When the gas-phase dissociative electron attachment e⁻ + SiH2(OEt)2 → SiH2(OEt) + OEt⁻ is calculated with CCSD(T)//ωB97X-D3(BJ) (remark: not checked against measurements), the thermochemical threshold energy at 0 K is 3.45 eV. When a surface Hf atom (bonded to 6 O, and to Cl of the adsorbate; 1.6 Å below the adsorbate-free surface's top heavy atom) beside intact adsorbed SiMe3Cl on hydroxylated monoclinic HfO2(-111), with 2.3 terminal OH and 2.3 bridging OH per nm² (coverage 0.76 per nm²) is calculated with r²SCAN+rVV10 (remark: at best metastable, as a reacted form is lower), the shortest bond length Hf-O is 2.03 Å, the longest bond length Hf-O is 2.24 Å and the bond length Hf-Cl (to the adsorbate) is 2.85 Å. We ran r²SCAN+rVV10 on the reaction Si-O + H2 → Si-H + H-O of one molecule with one Si-O bond in OSG (SiCOH) with two methyl groups per three Si atoms (modeled as Si27C18O45H54) (at one 1.64 Å bond picked as typical, with the attacked Si bonded to 3 O and 1 C, and the leaving O to 2 Si at an angle of 138° to the bond, before the molecule comes) (remark: the glass is a bond-switching model) and found that its Bader charge of the attacked Si is 3.15 e and its Bader charge of the leaving O is -1.65 e. When Mo(CO)6 adsorbed on a full inhibitor layer of hexafluoroacetylacetone (enol) (bound by Hhfac + OH* → C5HO2F6* + H2O; 2.7 per nm²), less one molecule per cell, on a-Al2O3 (7.2 OH/nm²) (1.11 nm² cell, gas at 10 Pa) is calculated with transition-state theory on r²SCAN+rVV10 (remark: not checked against measurements; one patch of a glass that a learned potential made; the slab has a lower form; with estimated vibrations), the log10 of the equilibrium fractional coverage by the intact molecule, ignoring reactions (250 °C) is -7.5.